Computed values

Calculations on the orthorhombic Sc₄S₃(201) surface (space group Cmmm, #65) with RPBE yield a RPBE adsorption energy of N of -2.70 eV.